formula & case & theory & ¹¹B Fermi contact term A_iso [MHz] & axial part b of the boron-11 hyperfine tensor (where A∥ = a + 2b) [MHz] & ¹¹B quadrupolar coupling constant C_Q [MHz] & atomic spin population (Voronoi partitioning) [electrons] \\
\hline
c-boron nitride & vacancy–carbon defect pair (Va_B–C_B), charge 0, spin 1, about Cs symmetry, nucleus: B with 4 N at 1.51 to 1.60 Å, 4.01 Å from the atom with the most spin, mean of 2 alike & PBEsol on HSE06 geometries & -5.66 & 1.30 & -0.70 & 0.003 \\